Computed values

w-aluminium nitride, complex of Y on the Al site and Y on the Al site, charge -1, spin 1/2, about Cs symmetry, nucleus: N with 3 Al at 1.82 to 1.86 Å and 1 Y at 2.17 Å, 2.17 Å from the atom with the most spin, mean of 2 alike by r²SCAN on HSE06 geometries → quadrupole coupling eQVzz/h of ¹⁴N -1.29 MHz, net spin on the atom (in its Voronoi cell) 0.035 electrons